Simulation summary

r²SCAN+D4 gives Rb3TeO3F3 (space group R3) a formation energy of -2.16 eV/atom.

RPA@PBEsol predicts that MgTaRu2 (space group P4/mmm) (remark: doubtful: it includes the strain energy of another functional's geometry) has a formation energy of -0.34 eV/atom.

HSE06 hybrid DFT predicts that MoW2Ta3 (space group P2/m, #10) has a formation energy of -0.06 eV/atom.

DFT-LDA gives ScSbO4 (space group P2/c, #13) (remark: doubtful: it includes the strain energy of another functional's geometry) a formation energy of -2.74 eV/atom.

PET-OMAD-S (machine-learned potential) gives ZnCaSi (space group Imma, #74) a formation energy of -0.35 eV/atom.

r²SCAN+D3(BJ)+SOC predicts that K3FrBr4 (space group Cmmm, #65) has a formation energy of -2.11 eV/atom.

MS-B86bl gives ZnAu3Ag2 (space group P4/mmm, #123) a formation energy of -0.13 eV/atom.

DFT (PBEsol) predicts that Ba3SSe2 (space group P-3m1, #164) has a formation energy of -2.08 eV/atom.

r²SCAN+D3(BJ) gives Ti2ZrSe6 (space group P-3m1, #164) a formation energy of -1.37 eV/atom.

DFT (PBEsol) predicts that Al10NbW (space group P312, #149) has a formation energy of -0.19 eV/atom.

TM predicts that Ag2TeCl6 (space group R-3) (remark: doubtful: it includes the strain energy of another functional's geometry) has a formation energy of -0.59 eV/atom.

LAK gives Ti2SeO (space group P-62m, #189) (remark: doubtful: it includes the strain energy of another functional's geometry) a formation energy of -1.41 eV/atom.

r²SCAN+SOC gives TaNb2TiC3 (space group R3m, #160) (remark: doubtful: it includes the strain energy of another functional's geometry) a formation energy of -0.73 eV/atom.

SCAN+rVV10 predicts that AlTiY2C (space group P4/mmm, #123) has a formation energy of -0.50 eV/atom.

HSE06 hybrid DFT gives InZnNbHf (space group P4mm, #99) a formation energy of -0.12 eV/atom.

MS-B86bl gives Co2FeIr6Zr3 (space group C2/m, #12) (remark: not the ground state; doubtful: it includes the strain energy of another functional's geometry) a formation energy of -0.55 eV/atom.

HSE06 hybrid DFT predicts that MgCd3SeTe3 (space group R3m) has a formation energy of -0.76 eV/atom.

DFT-LDA predicts that Zr8As3P (space group I4mm, #107) (remark: doubtful: it includes the strain energy of another functional's geometry) has a formation energy of -0.99 eV/atom.

MACE-MPA-0 (machine-learned potential) predicts that NbAlSr2O6 (space group I4/m, #87) has a formation energy of -3.11 eV/atom.

HSE06 hybrid DFT gives Hg2BeSe3 (space group Cmc21, #36) a formation energy of -0.50 eV/atom.

r²SCAN+rVV10 gives BaFeTeO6 (space group P312) a formation energy of -1.83 eV/atom.

DFT (PBEsol) predicts that CsGeSb (space group P3m1, #156) has a formation energy of -0.26 eV/atom.

PET-OMAD-S (machine-learned potential) predicts that GaTa3C2 (space group P63/mmc, #194) has a formation energy of -0.62 eV/atom.

DFT-LDA gives InCuPd2 (space group P4/mmm, #123) a formation energy of -0.41 eV/atom.